| compound | space group | case | theory | remark | result |
|---|---|---|---|---|---|
| amorphous phase of In-Ga-Zn-O with 1:4:1 cation stoichiometry | - | O atom (bonded to 3 Ga and 1 Zn; to 2 Ga and 2 Zn without the defect; 3.97 Å from the defect) at an O vacancy holding one H (charge -1; as H on metal; the missing O was bonded to 3 Ga; nearest metals Ga at 1.8 Å, Ga at 2.0 Å, Ga at 2.3 Å, In at 2.8 Å and Ga at 2.9 Å) | r²SCAN | not checked against measurements; a learned potential made the glass; metals trap two of the electrons, and in HSE06 such forms are almost never as stable as charge +1; includes a lasting rearrangement of the glass; without the cell's charged background, about 0.2 eV higher per unit of positive charge; with the core hole its sign may differ | O 1s BE shift (initial state only) vs. mean O BE of the defect-free film -0.40 eV; initial-state O 1s core-level shift (CLS) from the same atom's binding energy in the pristine structure -0.11 eV |
| amorphous phase of SiO2 | - | one triplet O2 molecule, energetically preferred site in one glass model, centered 3.25 Å from the nearest atom of the unperturbed network, closest approach O–O at 3.23 Å | PBE0-D3(BJ) on r2SCAN+rVV10 geometries | not checked against measurements; a learned potential made the glass; the search can miss sites where the gas takes an electron or reacts | solution energy (relative to the free gas, negative if bound) -0.24 eV |
| β-Ga2O3 | C2/m | N on O's site, on the O site with 3 Ga neighbours at a mean 1.91 Å, net spin 1 μB at charge +4 and 0 μB at charge +3 | DD-r2SCAN | it has rearranged away from the named sites; the same atoms are lower as another defect; one charge is never the lowest (negative U); the spin is unsure | ε(+3/+4) − Ev 1.86 eV; Ec − ε(+3/+4) 3.68 eV |
| gas-phase reaction PH3 + H2O → PH2(OH) + H2 | - | - | r2SCAN-D4//PBE0-D3(BJ) | not checked against measurements | ΔH_298K for the reaction 30.0 kJ mol⁻¹ |
| amorphous Si3N4 bearing 4.3 NH2 groups and 4.3 NH groups per square nanometer | - | C atom (bonded to H and 2 C; one of 3 alike) of intact adsorbed pyridine, at a coverage of 0.86/nm² | r2SCAN ΔSCF on r2SCAN+rVV10 geometries | its lab check passed, but had no case like this; one small patch, and a learned potential made the glass; the surface is metastable, as it has a lower form; less sure, as electrons probably drifted into a level that the hole pulls down | C 1s core-level binding energy (CLBE, from the surface's pre-adsorption vacuum level, aligned to one measured peak) 289.71 eV |
| HF adsorbed on monolayer WSe2 (freestanding) | - | molecular adsorbate, areal density 0.66 nm⁻² | RPBE-D3//r2SCAN+rVV10 | not checked against measurements | binding energy to the surface (negative if bound) -0.15 eV |
| shorted metal-insulator-metal capacitor with TiN(001) electrodes and a wurtzite Al0.67Sc0.33N(0001) dielectric | - | abrupt single-domain model, film of 8 cation layers, zigzag-chain ordering of the minority cation, NaCl-type TiN coherently strained to the film, at the interface where P points from the electrode into the film | r2SCAN+rVV10 | not checked against measurements; the electrode is strained by up to 5.6% | density of atomic contacts across the interface between film-side Al and electrode-side Ti 14.5 per nm²; d_min(Al_film–Ti_electrode) 2.96 angstrom; average Al–Ti contact length (Al in the film, Ti in the electrode) 3.14 angstrom; density of atomic contacts across the interface between film-side Sc and electrode-side Ti 14.5 per nm²; d_min(Sc_film–Ti_electrode) 3.02 angstrom; average Sc–Ti contact length (Sc in the film, Ti in the electrode) 3.37 angstrom |
| Cl/Si(100), coverage 1.7 Cl nm⁻², adsorbed on the clean p(2×2) buckled-dimer reconstruction | - | lateral cell area of 1.18 nm² | HSE06//r2SCAN+rVV10 | r2SCAN+rVV10 missed its lab check on level shifts | VBM position of the slab on the absolute vacuum scale -5.79 eV; conduction band edge position of the slab vs. vacuum -4.88 eV |
| Chevrel-phase Mo6TlS8 | - | r2SCAN lattice parameters and atomic positions | PBEsol | - | average Fermi velocity 1.66 ×10⁵ m/s |
| Ru(0001), with a full layer of H in fcc hollows | - | C atom (bonded to H and 2 N; C-N 1.33 to 1.35 Å) of intact adsorbed 1,2,4-triazole, coverage 0.99 per nm² | r2SCAN ΔSCF on r2SCAN+rVV10 geometries | not checked against measurements | core-level C 1s binding-energy shift (relative to C bonded to H and 2 N in gaseous triazole, 1.32 and 1.36 Å from its heavy neighbours, after adding the adsorbate-free surface's work function) -1.17 eV; initial-state part of the C 1s shift (relative to C bonded to H and 2 N in gaseous triazole, 1.32 and 1.36 Å from its heavy neighbours, after adding the adsorbate-free surface's work function) 1.33 eV; final-state (screening) part of the C 1s shift (relative to C bonded to H and 2 N in gaseous triazole, 1.32 and 1.36 Å from its heavy neighbours, after adding the adsorbate-free surface's work function) -2.50 eV |
| gaseous antimony tribromide (SbBr3) | - | Sb atom (bonded to 3 Br), free gas-phase molecule | HSE06 ΔSCF on r2SCAN+rVV10 geometries | its lab check passed, but lacked some of these elements; its calibration, in a metal, may not carry over | EB(Sb 3d5/2) (E_vac = 0, calibrated to one experimental line) 537.33 eV |
| unsupported 8-cation-layer (011) slab cleaved from ferroelectric o-HfO2 (Pca21) | - | polarization along c, 1 F⁻ adsorbed on the positive surface and 1 O replaced by F on the negative surface per 37 Å² cell | one-shot HSE06 on r2SCAN+rVV10 orbitals and geometries | not checked against measurements; the k-mesh can miss a band edge | bulk-referenced electron affinity (positive polarization face) 3.22 eV; χ (bulk CBM, P⁻ surface) 1.14 eV |
| polar Pca2₁ phase of ZrO2 with 3.12 cat.% La and F on 1.56% of anion sites | - | σ = 0, single SQS configuration, Zr31LaO63F | HSE06 | not checked against measurements | bulk modulus K (VRH) 201 GPa; isotropic aggregate shear modulus, (GV + GR)/2 104 GPa |
| second transition state in the aqueous oxidation of the Ge-Si bond of Ge(SiH3)(OH)2-SiH3 (a cluster model of SiGe) by HO2⁻ | - | 3 further explicit waters, etchant at 1 mol/L, multistep oxidation; at this point: Si-O forms and Ge-O breaks | ωB97M-V/SMD//B3LYP-D4 | - | WBI of the Ge–Si bond to the leaving group 0.92; IAO charge on the central Ge atom 0.83 e; leaving Si atom charge (IAO) 0.46 e |
| amorphous phase of In-Ga-Zn-O with 4:1:1 cation stoichiometry | - | O atom (bonded to 2 In and 1 Ga; 2.50 Å from the defect) at an O vacancy holding one H (charge -1; as H on metal; the missing O was bonded to 3 In and 1 Ga; nearest metals In at 1.6 Å, In at 1.7 Å, In at 2.5 Å, In at 3.3 Å and In at 3.4 Å) | HSE06 on r2SCAN geometries | such values missed their lab check; a learned potential made the glass; it may ionize in a larger cell; metals trap two of the electrons, and in HSE06 such forms are almost never as stable as charge +1 | ¹⁷O quadrupolar coupling constant C_Q 6.21 MHz |
| RhI* on Rh(111) | - | - | rev-vdW-DF2 | - | shortest bond from adsorbate Rh to surface Rh 2.46 angstrom; shortest interfacial I–Rh bond, adsorbate I to surface Rh 2.67 angstrom; rhodium–iodine bond length in the adsorbate 2.68 angstrom |